Computed values

At the HSE06 ΔSCF on r2SCAN geometries level, an O atom (of a hydroxyl; neighbours Ga at 1.86 Å (which has 4 O), Ga at 1.96 Å (5 O); H at 0.994 Å; 0.99 Å from the defect) at interstitial H (charge +1; as a hydroxyl; nearest metals Ga at 2.4 Å, Ga at 2.5 Å, Ga at 2.6 Å, Ga at 2.7 Å and Ga at 3.2 Å) in a-Ga$_2$O$_3$ (remark: a learned potential made the glass; without the cell's charged background, about 0.2 eV higher per unit of positive charge) shows a ΔE$_B$(O 1s) with respect to the pristine-film O average of 1.45 eV. According to harmonic transition-state theory on optB88-vdW//rev-vdW-DF2, the surface reaction between WCl$_5$* and AlH$_2$* giving WCl$_4$* and AlH$_2$Cl* on tungsten (110) (remark: the same calculation in rev-vdW-DF2 missed its lab check on barriers; the barrier may be far too high, as the path may not begin at the reactant's lowest pose; only an estimate, as no saddle converged) has a log10 of the forward rate constant in s⁻¹ at 200 °C, per site at unit coverages of 5.9, a log10 of the forward rate constant in s⁻¹ at 300 °C, per site at unit coverages of 7.1, a log10 of the forward rate constant in s⁻¹ at 400 °C, per site at unit coverages of 8.0 and a log10(k$_{rev}$/s⁻¹) at 300 °C, per site at unit coverages of -0.7. At the r2SCAN ΔSCF on r2SCAN+rVV10 geometries level, an N atom (in C6H16N, which has no bond to the surface; bonded to H and 3 C) of reacted NEt3 (turned into C6H16N (with H from the slab, with no bond to the surface)) on Ru(0001), with a full layer of H in fcc hollows (coverage 0.99 per nm²) (remark: not checked against measurements; other products may be lower; the hole is probably overscreened in this small cell; a charge-transfer final state, so the main line may lie higher) shows a core-level N 1s binding-energy shift (relative to N bonded to 3 C in gaseous NEt3, after adding the adsorbate-free surface's work function) of 3.61 eV and a final-state (screening) part of the N 1s shift (relative to N bonded to 3 C in gaseous NEt3, after adding the adsorbate-free surface's work function) of -1.82 eV. According to r2SCAN meta-GGA, the point defect Li$_{\mathrm{i}}$ in alpha-Si$_3$N$_4$ (space group P31c) (remark: this charge state isn't settled) has a nearest-neighbour Li–N distance, charge state -1 of 2.22 Å. According to RPBE on rescaled r2SCAN geometries, a single N atom inserted into amorphous Ta$_4$N$_5$ (highest transition state along the easiest infinite diffusion path in a single cell, Ta neighbor distances 1.87/1.93/2.06 Å, no ZPVE) (remark: not checked against measurements; the glass itself settled at a site, which makes this unsure; a most stable site has a host atom moved to another place, and a lower one may have been missed; an unconverged hop may be higher; exchange with the host's own atoms wasn't searched, and may be easier; for H in metallic glasses such barriers are mostly above the measured ones; a learned potential made the glass) has an activation energy for diffusion of 3.35 eV. According to scalar-relativistic ωB97M-V, an isolated neutral Ne–Br atom pair (ΔE = E$_{pair}$ − ΣE_atom, lowest electronic state identified) (remark: not checked against measurements) has a V(r = 0.15 Å) of 11566.0 eV, a V(r = 0.2 Å) of 6735.7 eV, a V(r = 0.25 Å) of 4285.9 eV, a V(r = 0.3 Å) of 2816.3 eV, a V(r = 0.35 Å) of 1914.5 eV and a V(r = 0.4 Å) of 1344.0 eV. According to r2SCAN meta-GGA, an O atom (bonded to 3 In and 1 Zn; 2.86 Å from the defect) at an O vacancy holding one H (charge +1; as H on metal; the missing O was bonded to 3 In and 1 Zn; nearest metals Zn at 1.8 Å, In at 2.1 Å, In at 2.5 Å, In at 2.6 Å and Zn at 3.6 Å) in amorphous oxide with a metal composition of In:Ga:Zn = 3:1:2 (remark: such values missed their lab check; a learned potential made the glass) has a nuclear quadrupole coupling constant C_Q of ¹⁷O of 4.34 MHz and a η (EFG) of 0.34. At the transition-state theory on optB88-vdW//r2SCAN+rVV10 level, the reaction O-[C3H9Si]* + MoO2Cl2 → O-MoOCl2(O[C3H9Si])* at a full inhibitor layer of (dimethylamino)trimethylsilane (bound by SiMe3(NMe2) + H* → SiC3H9* + C2H7N; 2.8 per nm²) on non-crystalline SiO$_2$ with 4.1 surface OH groups per square nanometer (lateral cell area 1.45 nm², under 10 Pa of gas) (remark: not checked against measurements; an unconfirmed saddle; one patch of a glass that a learned potential made; the slab has a lower form; with estimated vibrations) shows a log k (base 10, k in s⁻¹) for the surface reaction from the adsorbed state at 400 °C of 0.9. At the optB88-vdW//r2SCAN+rVV10 level, the reaction BuSH → SBu* + H* (by S-H scission, opening one of the surface's Si-Si bonds; BuSH = butanethiol) on Si(100)-(2×1), with one H on each dimer atom (1.18 nm² cell) (remark: not checked against measurements) shows a ΔE$_{rxn}$ (separated reactants → adsorbed products) of -1.01 eV. According to HSE06 hybrid DFT, the Zn$_{\mathrm{Ga}}$–Hf$_{\mathrm{In}}$ pair in Ga1 In1 O4 Zn1 (space group P2/m) (cation-ordered supercell, global-minimum configuration found per charge state) (remark: the supercell may bias an open shell's anisotropy; not checked against measurements) has an E$_f$(strained) − E$_f$(unstrained) for q = +1 at E$_F$ = E$_{VBM}$, hydrostatic ΔV/V$_0$ = -1.5% of 64 meV, an E$_f$(strained) − E$_f$(unstrained) for q = +1 at E$_F$ = E$_{VBM}$, hydrostatic ΔV/V$_0$ = +1.5% of -62 meV, a formation energy at -2% (001) biaxial strain relative to the unstrained crystal, charge state +1, Fermi level at the valence band maximum of -1 meV, a formation energy at +2% (001) biaxial strain relative to the unstrained crystal, charge state +1, Fermi level at the valence band maximum of 43 meV, a formation energy change ΔE$_{form}$ at the VBM for defect charge +1 (uniaxial stress ∥ [100], -1% strain) of 14 meV and a formation energy change ΔE$_{form}$ at the VBM for defect charge +1 (uniaxial stress ∥ [100], +1% strain) of -14 meV. At the r2SCAN+rVV10 level, SiH2 adsorbed on hydroxylated monoclinic ZrO2(-111), with 4.5 bridging OH per nm² (coverage 0.75 per nm², intact) (remark: not checked against measurements; a bond of the surface opens) shows a binding energy to the surface (negative if bound) of -2.74 eV. According to B3LYP-D4/C-PCM with 12 explicit outer waters, aqueous H2PO2⁻ (singlet; ligand, in any protonation state: hypophosphite) has an average hydrogen-bond number ⟨N$_{HB}$⟩ (donor: solute, acceptor: outer waters) of 0.0 and a mean number of HOH···solute hydrogen bonds from the outer waters of 6.